Relaxed structures from a DFT study of Na on Zn's site at the Zn core of the 30° Shockley partial in ZnTe (F-43m)

They can include metastable forms and reference structures, such as a clean host or a free molecule. Learned potentials proposed many of the starting structures, and made any amorphous part.

The defect in the perfect supercell (NaTe288Zn287, charge +1), relaxed in r2SCAN:
576
Lattice="22.469 -21.184 0 22.469 21.184 0 0 0 17.2967" pbc="T T T"
Te 22.47 -18.537 0.002
Zn 24.966 -17.658 0.003
Te 17.477 -14.998 0.003
Te 24.96 -15.01 0.004
Zn 19.975 -14.121 0.004
Zn 27.457 -14.131 0.005
Te 12.483 -11.47 0
Te 19.97 -11.472 0.004
Te 27.449 -11.484 0.008
Zn 14.98 -10.59 0.002
Zn 22.468 -10.593 0.006
Zn 29.947 -10.602 0.006
Te 29.912 -7.954 0.033
Te 14.98 -7.941 0.001
Te 22.461 -7.945 0.007
Zn 9.986 -7.061 -0.001
Zn 17.476 -7.06 0.004
Zn 24.956 -7.063 0.013
Zn 32.413 -7.088 0.027
Te 9.987 -4.413 0
Te 17.478 -4.412 0.002
Te 24.97 -4.415 0.007
Te 32.467 -4.424 0.026
Zn 4.992 -3.532 -0.001
Zn 12.483 -3.531 0.001
Zn 19.976 -3.531 0.004
Zn 27.471 -3.536 0.011
Zn 34.956 -3.489 0.031
Te 4.994 -0.885 0
Te 12.484 -0.883 0.001
Te 19.976 -0.883 0.001
Te 27.467 -0.886 0.007
Te 42.447 -0.881 0.001
Te 34.946 -0.838 0.03
Zn 0.003 -0.002 0.001
Zn 7.49 -0.004 0.001
Zn 14.98 0 0.001
Zn 22.473 0 0.002
Zn 29.966 -0.006 0.01
Zn 37.453 0.01 0.005
Te 7.49 2.643 0.002
Te 14.98 2.649 -0.001
Te 29.962 2.645 0.004
Te 37.452 2.662 0.006
Zn 9.986 3.527 0.002
Zn 24.968 3.53 0
Zn 32.452 3.54 0.011
Zn 39.95 3.537 0.004
Te 9.986 6.172 0.002
Te 32.455 6.188 0.003
Zn 12.481 7.07 0.001
Zn 27.462 7.06 -0.002
Zn 34.952 7.065 0.003
Te 12.488 9.709 -0.001
Zn 19.965 17.649 -0.001
Zn 36.255 -7.104 2.042
Zn 33.704 -10.583 2.15
Zn 38.688 -3.538 2.147
Zn 16.22 7.078 2.144
Te 16.214 9.725 2.127
Zn 18.708 10.603 2.142
Te 18.707 13.248 2.127
Zn 21.203 14.123 2.142
Zn 21.221 -17.655 2.164
Te 21.218 -15.006 2.165
Te 28.71 -15.009 2.165
Zn 16.229 -14.12 2.166
Zn 23.715 -14.126 2.167
Te 16.227 -11.471 2.165
Te 23.711 -11.478 2.168
Te 31.206 -11.477 2.165
Zn 11.234 -10.591 2.163
Zn 18.724 -10.591 2.167
Zn 26.208 -10.598 2.171
Te 11.236 -7.943 2.161
Te 18.722 -7.942 2.166
Te 26.193 -7.949 2.179
Te 33.713 -7.939 2.175
Zn 13.731 -7.06 2.163
Zn 21.219 -7.061 2.17
Zn 28.685 -7.066 2.189
Te 6.242 -4.414 2.161
Te 13.733 -4.412 2.163
Te 21.224 -4.414 2.166
Te 28.712 -4.416 2.178
Te 36.199 -4.425 2.176
Zn 8.738 -3.532 2.162
Zn 16.229 -3.53 2.164
Zn 23.723 -3.532 2.169
Zn 31.214 -3.539 2.174
Te 1.25 -0.883 2.163
Te 8.739 -0.884 2.163
Te 16.229 -0.881 2.163
Te 23.721 -0.884 2.165
Te 31.209 -0.885 2.177
Te 38.698 -0.883 2.164
Zn 3.746 -0.002 2.163
Zn 11.235 -0.002 2.163
Zn 18.726 -0.001 2.162
Zn 26.219 -0.003 2.168
Zn 33.698 0.021 2.188
Zn 41.193 -0.002 2.16
Te 3.746 2.646 2.164
Te 11.236 2.646 2.164
Te 18.727 2.647 2.157
Te 26.217 2.645 2.163
Te 41.194 2.649 2.164
Te 33.701 2.667 2.175
Zn 6.242 3.528 2.164
Zn 13.731 3.531 2.162
Zn 21.222 3.532 2.158
Zn 28.713 3.527 2.167
Zn 36.202 3.536 2.169
Te 13.73 6.178 2.161
Te 21.222 6.179 2.151
Te 28.712 6.176 2.161
Te 36.2 6.185 2.165
Zn 8.738 7.06 2.161
Zn 23.717 7.062 2.156
Zn 31.205 7.064 2.166
Te 23.717 9.709 2.15
Te 31.207 9.712 2.16
Zn 26.212 10.591 2.156
Te 26.216 13.239 2.154
Zn 28.711 14.123 2.158
Te 21.222 16.772 2.16
Zn 23.717 17.652 2.16
Te 22.469 -18.537 4.325
Zn 24.966 -17.655 4.326
Te 17.475 -15.005 4.327
Te 24.965 -15.007 4.327
Zn 19.972 -14.124 4.328
Zn 27.462 -14.125 4.327
Te 12.482 -11.472 4.325
Te 19.97 -11.475 4.328
Te 27.462 -11.477 4.33
Zn 14.978 -10.591 4.327
Zn 22.467 -10.594 4.331
Zn 29.96 -10.595 4.327
Te 14.978 -7.942 4.326
Te 22.463 -7.945 4.334
Te 29.96 -7.947 4.336
Zn 9.987 -7.06 4.323
Zn 17.474 -7.06 4.327
Zn 24.959 -7.063 4.341
Zn 32.464 -7.072 4.331
Te 9.988 -4.413 4.324
Te 17.478 -4.412 4.326
Te 24.968 -4.414 4.334
Te 32.461 -4.419 4.341
Te 39.942 -4.413 4.319
Zn 4.993 -3.531 4.323
Zn 12.484 -3.53 4.325
Zn 19.976 -3.532 4.328
Zn 27.466 -3.534 4.338
Zn 34.962 -3.54 4.331
Te 4.994 -0.883 4.324
Te 12.485 -0.883 4.325
Te 19.976 -0.884 4.323
Te 27.464 -0.885 4.334
Te 34.954 -0.884 4.334
Te 42.441 -0.883 4.324
Zn -0.001 -0.002 4.324
Zn 7.49 -0.001 4.325
Zn 14.98 0 4.325
Zn 22.473 -0.001 4.326
Zn 29.961 -0.005 4.337
Zn 37.451 -0.004 4.326
Te 7.491 2.647 4.326
Te 14.98 2.649 4.323
Te 22.472 2.647 4.32
Te 29.96 2.646 4.332
Te 37.45 2.648 4.328
Zn 9.986 3.531 4.325
Zn 17.476 3.532 4.315
Zn 24.968 3.529 4.324
Zn 32.453 3.536 4.338
Zn 39.946 3.53 4.326
Te 9.986 6.178 4.325
Te 17.475 6.181 4.304
Te 24.967 6.177 4.318
Te 32.454 6.184 4.329
Zn 12.483 7.065 4.322
Zn 19.971 7.064 4.311
Zn 27.463 7.059 4.322
Zn 34.951 7.063 4.328
Te 12.482 9.712 4.321
Te 19.97 9.712 4.302
Te 27.463 9.707 4.318
Zn 14.98 10.596 4.296
Zn 22.466 10.594 4.309
Zn 29.957 10.594 4.321
Te 14.976 13.243 4.275
Te 22.468 13.241 4.302
Te 29.962 13.241 4.319
Zn 17.471 14.119 4.295
Zn 24.964 14.123 4.313
Te 24.966 16.77 4.322
Zn 19.968 17.65 4.32
Zn 36.195 -7.059 6.422
Zn 21.222 -17.655 6.488
Te 21.221 -15.005 6.489
Te 28.711 -15.007 6.489
Zn 16.227 -14.123 6.488
Zn 23.718 -14.124 6.489
Te 16.226 -11.474 6.488
Te 23.718 -11.475 6.491
Te 31.21 -11.476 6.491
Zn 11.233 -10.59 6.486
Zn 18.722 -10.592 6.489
Zn 26.216 -10.594 6.492
Te 11.234 -7.942 6.486
Te 18.719 -7.943 6.49
Te 26.218 -7.945 6.497
Te 33.703 -7.947 6.506
Zn 13.73 -7.06 6.487
Zn 21.214 -7.06 6.492
Zn 28.721 -7.067 6.499
Te 6.243 -4.413 6.484
Te 13.732 -4.412 6.487
Te 21.223 -4.412 6.491
Te 28.717 -4.418 6.501
Te 36.202 -4.413 6.505
Zn 8.739 -3.53 6.486
Zn 16.229 -3.53 6.488
Zn 23.721 -3.53 6.495
Zn 31.216 -3.54 6.501
Zn 38.702 -3.538 6.486
Te 1.249 -0.883 6.486
Te 8.74 -0.883 6.486
Te 16.229 -0.882 6.486
Te 23.719 -0.882 6.491
Te 31.212 -0.889 6.5
Te 38.698 -0.885 6.489
Zn 3.745 -0.001 6.486
Zn 11.235 0 6.487
Zn 18.727 -0.003 6.484
Zn 26.216 -0.001 6.494
Zn 33.711 -0.01 6.497
Zn 41.194 -0.003 6.487
Te 3.746 2.647 6.487
Te 11.235 2.648 6.487
Te 18.727 2.645 6.476
Te 26.214 2.647 6.489
Te 33.706 2.643 6.494
Te 41.194 2.647 6.488
Zn 6.242 3.529 6.488
Zn 13.731 3.531 6.486
Zn 21.223 3.53 6.481
Zn 28.71 3.527 6.493
Zn 36.201 3.528 6.489
Te 13.73 6.179 6.485
Te 21.222 6.178 6.473
Te 28.71 6.177 6.487
Te 36.2 6.178 6.488
Zn 8.74 7.06 6.488
Zn 16.229 7.053 6.468
Zn 23.718 7.061 6.478
Zn 31.202 7.067 6.487
Te 16.233 9.699 6.455
Te 23.719 9.709 6.471
Te 31.205 9.714 6.484
Zn 11.241 10.588 6.487
Zn 18.726 10.591 6.466
Zn 26.214 10.592 6.478
Te 18.737 13.239 6.454
Te 26.22 13.239 6.473
Zn 21.23 14.124 6.467
Zn 28.713 14.124 6.48
Te 21.221 16.772 6.483
Zn 23.717 17.653 6.484
Te 15.017 13.213 8.544
Te 22.47 -18.536 8.649
Zn 24.967 -17.655 8.65
Te 17.475 -15.005 8.649
Zn 19.972 -14.124 8.65
Te 12.482 -11.471 8.648
Zn 14.978 -10.59 8.649
Te 14.978 -7.942 8.65
Zn 9.985 -7.061 8.648
Zn 24.956 -7.061 8.648
Te 9.987 -4.413 8.648
Zn 4.995 -3.53 8.646
Zn 12.483 -3.531 8.649
Te 4.996 -0.882 8.647
Te 12.484 -0.884 8.648
Te 19.974 -0.881 8.649
Te 42.443 -0.883 8.649
Zn 0.001 -0.001 8.649
Zn 7.491 0 8.648
Zn 14.979 -0.001 8.648
Te 7.491 2.647 8.649
Te 14.98 2.646 8.647
Te 22.469 2.649 8.646
Zn 9.987 3.53 8.649
Zn 17.479 3.519 8.639
Zn 24.966 3.531 8.65
Zn 32.451 3.539 8.645
Te 17.483 6.163 8.626
Te 24.964 6.179 8.644
Te 32.453 6.186 8.647
Zn 19.975 7.059 8.635
Zn 27.46 7.061 8.647
Zn 34.951 7.064 8.648
Te 19.979 9.706 8.627
Te 27.461 9.709 8.643
Zn 14.99 10.564 8.624
Zn 22.473 10.592 8.634
Zn 29.956 10.594 8.646
Te 22.489 13.239 8.623
Te 29.958 13.242 8.645
Zn 17.506 14.121 8.623
Zn 24.979 14.124 8.636
Te 24.969 16.772 8.644
Zn 19.973 17.65 8.649
Te 24.966 -15.006 8.651
Zn 27.464 -14.125 8.652
Te 19.97 -11.475 8.65
Te 27.465 -11.477 8.653
Zn 22.467 -10.594 8.65
Zn 29.964 -10.598 8.657
Te 22.462 -7.945 8.651
Te 29.973 -7.948 8.663
Zn 17.474 -7.059 8.652
Zn 32.479 -7.07 8.688
Te 17.477 -4.411 8.651
Te 24.972 -4.413 8.657
Te 32.465 -4.421 8.67
Te 39.945 -4.415 8.654
Zn 34.965 -3.553 8.687
Zn 19.974 -3.529 8.652
Zn 27.473 -3.533 8.663
Te 27.465 -0.885 8.657
Te 34.959 -0.895 8.661
Zn 22.471 0.001 8.652
Zn 29.964 -0.01 8.662
Zn 37.454 -0.005 8.655
Te 29.961 2.642 8.654
Te 37.45 2.646 8.651
Zn 39.947 3.529 8.65
Te 9.988 6.178 8.651
Zn 12.485 7.062 8.651
Te 12.484 9.71 8.655
Zn 36.35 -7.17 10.74
Zn 21.222 -17.655 10.811
Te 21.219 -15.006 10.811
Te 28.712 -15.007 10.813
Zn 16.23 -14.118 10.81
Zn 23.716 -14.126 10.812
Te 16.227 -11.47 10.811
Te 23.712 -11.478 10.812
Te 31.214 -11.475 10.819
Zn 11.233 -10.591 10.81
Zn 18.724 -10.59 10.812
Zn 26.209 -10.599 10.811
Te 11.234 -7.942 10.81
Te 18.722 -7.941 10.813
Te 26.194 -7.949 10.81
Zn 13.73 -7.06 10.812
Zn 21.219 -7.06 10.814
Zn 28.683 -7.061 10.792
Te 6.242 -4.413 10.808
Te 13.732 -4.412 10.811
Te 21.224 -4.412 10.814
Te 28.725 -4.415 10.826
Zn 31.236 -3.553 10.844
Zn 8.738 -3.532 10.81
Zn 16.228 -3.53 10.813
Zn 23.722 -3.531 10.817
Zn 38.702 -3.547 10.833
Te 1.253 -0.881 10.809
Te 8.739 -0.885 10.81
Te 16.229 -0.882 10.811
Te 23.72 -0.882 10.814
Te 31.213 -0.896 10.826
Te 38.7 -0.889 10.817
Zn 3.748 0 10.81
Zn 11.234 -0.003 10.81
Zn 18.725 0 10.812
Zn 26.218 -0.001 10.819
Zn 33.693 0.024 10.79
Zn 41.196 -0.004 10.814
Te 3.747 2.647 10.811
Te 11.235 2.644 10.81
Te 18.725 2.648 10.808
Te 26.215 2.647 10.812
Te 41.194 2.648 10.812
Te 33.702 2.669 10.808
Zn 6.244 3.529 10.812
Zn 13.73 3.528 10.809
Zn 21.221 3.532 10.808
Zn 28.712 3.528 10.814
Zn 36.204 3.538 10.809
Te 13.732 6.173 10.81
Te 21.219 6.18 10.803
Te 28.71 6.177 10.809
Te 36.201 6.186 10.81
Zn 16.236 7.035 10.788
Zn 8.741 7.06 10.816
Zn 23.715 7.063 10.805
Zn 31.204 7.064 10.81
Te 16.246 9.67 10.771
Te 23.716 9.711 10.801
Te 31.205 9.712 10.808
Zn 11.249 10.591 10.834
Zn 18.728 10.589 10.79
Zn 26.212 10.593 10.805
Te 18.771 13.236 10.769
Te 26.216 13.24 10.804
Zn 21.25 14.123 10.786
Zn 28.71 14.123 10.808
Te 21.228 16.772 10.808
Zn 23.721 17.655 10.807
Te 33.734 -7.939 10.863
Te 36.206 -4.444 10.861
Zn 15.006 10.565 12.932
Te 15.091 13.162 12.908
Zn 17.511 14.101 12.928
Te 22.47 -18.537 12.973
Zn 24.966 -17.659 12.973
Te 17.479 -14.994 12.973
Te 24.959 -15.012 12.974
Zn 19.977 -14.118 12.974
Zn 27.455 -14.137 12.974
Te 12.482 -11.471 12.972
Te 19.971 -11.47 12.974
Te 27.443 -11.491 12.976
Zn 14.979 -10.59 12.973
Zn 22.469 -10.592 12.976
Zn 29.944 -10.626 12.98
Te 29.867 -7.975 12.971
Te 14.979 -7.941 12.973
Te 22.464 -7.943 12.976
Zn 9.985 -7.061 12.972
Zn 17.475 -7.06 12.975
Zn 24.961 -7.062 12.979
Te 9.987 -4.413 12.972
Te 17.478 -4.411 12.975
Te 24.971 -4.414 12.979
Te 32.498 -4.444 13.008
Te 39.955 -4.419 12.986
Zn 4.993 -3.532 12.971
Zn 12.483 -3.531 12.974
Zn 19.975 -3.53 12.976
Zn 27.47 -3.536 12.987
Te 4.994 -0.885 12.972
Te 12.484 -0.883 12.973
Te 19.975 -0.882 12.974
Te 27.468 -0.886 12.98
Te 42.449 -0.881 12.973
Te 34.951 -0.785 12.97
Zn 0.004 -0.002 12.971
Zn 7.49 -0.004 12.972
Zn 14.979 0 12.974
Zn 22.472 0.001 12.976
Zn 29.966 -0.005 12.986
Zn 37.476 0.024 12.978
Te 7.489 2.643 12.973
Te 14.979 2.648 12.973
Te 22.47 2.649 12.971
Te 29.962 2.645 12.977
Te 37.456 2.672 12.973
Zn 9.986 3.525 12.972
Zn 17.476 3.531 12.971
Zn 24.967 3.531 12.973
Zn 32.453 3.537 12.976
Zn 39.956 3.542 12.973
Te 9.986 6.171 12.976
Te 17.474 6.177 12.967
Te 24.965 6.179 12.968
Te 32.455 6.185 12.973
Zn 12.481 7.064 12.973
Zn 19.968 7.066 12.964
Zn 27.461 7.061 12.971
Zn 34.952 7.065 12.973
Te 12.49 9.704 12.989
Te 19.969 9.713 12.961
Te 27.461 9.709 12.968
Zn 22.463 10.596 12.963
Zn 29.956 10.594 12.97
Te 22.471 13.243 12.965
Te 29.959 13.241 12.97
Zn 24.965 14.122 12.968
Te 24.967 16.77 12.97
Zn 19.971 17.651 12.971
Zn 32.338 -7.17 13.072
Zn 35.008 -3.386 13.064
Na 35.242 -6.38 13.469
Zn 21.233 -17.644 15.136
Te 21.223 -14.998 15.137
Te 28.693 -15.027 15.138
Zn 16.23 -14.118 15.137
Zn 23.72 -14.123 15.138
Te 16.227 -11.47 15.136
Te 23.712 -11.475 15.139
Te 31.169 -11.52 15.142
Zn 11.234 -10.59 15.135
Zn 18.725 -10.59 15.138
Zn 26.209 -10.597 15.142
Zn 33.656 -10.621 15.146
Te 11.235 -7.942 15.134
Te 18.722 -7.942 15.137
Te 26.194 -7.949 15.146
Zn 13.731 -7.06 15.136
Zn 21.219 -7.061 15.139
Te 6.242 -4.414 15.133
Te 13.732 -4.412 15.136
Te 21.224 -4.413 15.138
Te 28.723 -4.417 15.146
Zn 8.738 -3.532 15.135
Zn 16.229 -3.53 15.137
Zn 23.722 -3.532 15.142
Zn 38.714 -3.481 15.144
Te 1.248 -0.886 15.134
Te 8.739 -0.884 15.135
Te 16.229 -0.881 15.136
Te 23.721 -0.883 15.137
Te 31.215 -0.892 15.146
Te 38.727 -0.832 15.14
Zn 3.743 -0.007 15.135
Zn 11.234 -0.002 15.136
Zn 18.726 0 15.136
Zn 26.219 -0.002 15.141
Zn 41.218 0.026 15.136
Te 3.739 2.639 15.136
Te 11.235 2.646 15.136
Te 18.726 2.648 15.132
Te 26.217 2.646 15.135
Te 33.702 2.669 15.143
Te 41.205 2.671 15.136
Zn 6.235 3.514 15.137
Zn 13.73 3.532 15.134
Zn 21.221 3.534 15.132
Zn 28.713 3.529 15.139
Zn 36.204 3.538 15.14
Te 13.731 6.178 15.136
Te 21.219 6.181 15.127
Te 28.711 6.178 15.133
Te 36.201 6.187 15.136
Zn 8.718 7.029 15.138
Zn 16.224 7.074 15.13
Zn 23.715 7.064 15.129
Zn 31.205 7.065 15.135
Te 16.218 9.713 15.133
Te 23.715 9.711 15.126
Te 31.206 9.712 15.132
Zn 18.706 10.605 15.118
Zn 26.21 10.592 15.129
Te 18.72 13.248 15.131
Te 26.215 13.24 15.13
Zn 21.207 14.119 15.128
Zn 28.709 14.123 15.132
Te 21.222 16.77 15.134
Zn 23.715 17.65 15.132
Te 33.606 -8.023 15.214
Zn 28.689 -7.065 15.164
Te 36.243 -4.281 15.212
Zn 31.232 -3.549 15.159
Zn 33.699 0.021 15.163
Te 14.88 13.312 17.116
Te 39.95 -4.419 17.295
Te 22.471 2.648 17.294
Zn 17.475 3.533 17.293
Te 17.476 6.179 17.289
Te 24.966 6.178 17.291
Zn 19.969 7.069 17.288
Te 19.966 9.714 17.281
Te 27.462 9.708 17.291
Zn 22.461 10.594 17.287
Zn 29.957 10.593 17.295
Zn 14.965 10.712 17.276
Te 22.47 13.241 17.287
Te 29.96 13.241 17.293
Zn 17.357 14.091 17.276
Zn 24.963 14.122 17.291
Te 24.966 16.77 17.294
